DFT results

At the DFT-r2SCAN level, SmPS (space group Pnma) shows a mean phonon frequency (Sm) of 116 cm-1, a mean phonon frequency (P) of 268 cm-1 and a mean phonon frequency (S) of 248 cm-1.
At the DFT-r2SCAN level, BaTiSi$_{3}$O$_{9}$ (space group P$\bar{6}$c2) shows a mean phonon frequency (Ba) of 82 cm-1, a mean phonon frequency (Ti) of 328 cm-1, a mean phonon frequency (Si) of 591 cm-1 and a mean phonon frequency (O) of 504 cm-1.
According to r²SCAN+U+rVV10, cesium trichlorovanadate(II) (CsVCl$_{3}$) (space group P6$_{3}$/mmc) has a mean phonon frequency (Cs) of 55 cm-1, a mean phonon frequency (V) of 212 cm-1 and a mean phonon frequency (Cl) of 173 cm-1.
According to r²SCAN+U, MgCr$_{2}$O$_{6}$ (magnesium chromium oxide) (space group Amm2) has a mean phonon frequency (Mg) of 322 cm-1, a mean phonon frequency (Cr) of 407 cm-1 and a mean phonon frequency (O) of 463 cm-1.
According to r²SCAN+rVV10, Cd4TeS3 (space group R3m) has a mean phonon frequency of 154 cm-1, a Debye temperature of the mean phonon frequency of 295 K, a widest phonon gap of 45 cm-1, a zero point energy of 28.6 meV/atom and an isochoric specific heat at 298 K of 0.279 J/(g K).
At the r²SCAN+rVV10 level, InAl2Sb3 (space group Cc) shows a mean phonon frequency (In) of 117 cm-1, a mean phonon frequency (Al) of 275 cm-1 and a mean phonon frequency (Sb) of 122 cm-1.
According to DFT-r2SCAN, CaScS$_{2}$F (space group P4/nmm) has a mean phonon frequency (Ca) of 205 cm-1, a mean phonon frequency (Sc) of 200 cm-1, a mean phonon frequency (S) of 222 cm-1 and a mean phonon frequency (F) of 291 cm-1.
At the DFT-r2SCAN level, the Ta-Ni-Ga compound TaNiGa (space group F$\bar{4}$3m) shows a mean phonon frequency (Ta) of 143 cm-1, a mean phonon frequency (Ni) of 249 cm-1 and a mean phonon frequency (Ga) of 196 cm-1.